With r2SCAN + SOC, we obtain for conduction-band electrons in SrPdPt2O6 in Cmmm (remark: The undoped crystal's own electrons and holes change the coefficient by 10 μV/K or more up to 10¹⁸ per cm³ at 300 K, up to 10²⁰ at 600 K and up to 10²⁰ at 900 K, and the second set's often at heavier doping and lower temperature too. Those values, of which some even have their sign reversed, hang on the gap, and on giving electrons and holes the same relaxation time. r2SCAN usually makes a gap too narrow. HSE06 gives these bands a gap of 1.67 eV) a peak τ-scaled power factor σS²/τ at 300 K of 7.1 ×10¹⁰ W/(m K² s), a peak τ-scaled power factor σS²/τ at 600 K of 19 ×10¹⁰ W/(m K² s) and a peak τ-scaled power factor σS²/τ at 900 K of 32 ×10¹⁰ W/(m K² s).
Calculations on Na3CoO3 in P-1 with r2SCAN+U yield a minimum Co–O interatomic distance of 1.80 Å and a minimum Na–O interatomic distance of 2.24 Å.
Calculations on Rb3AuGe4 in Pmmn with r2SCAN meta-GGA yield an average phonon frequency of the Rb atoms of 63 cm-1, an average phonon frequency of the Au atoms of 72 cm-1 and an average phonon frequency of the Ge atoms of 141 cm-1.
With r2SCAN and r2SCAN+rVV10, we obtain for MgAl2Te3Se in P1 (remark: signs depend on the cell's orientation) a Pockels tensor component r43 of 0.56 pm/V, a Pockels tensor component r22 of 0.53 pm/V, a Pockels tensor component r32 of 0.44 pm/V, a Pockels tensor component r42 of 0.43 pm/V, a Pockels tensor component r53 of 0.28 pm/V and a Pockels tensor component r31 of 0.27 pm/V.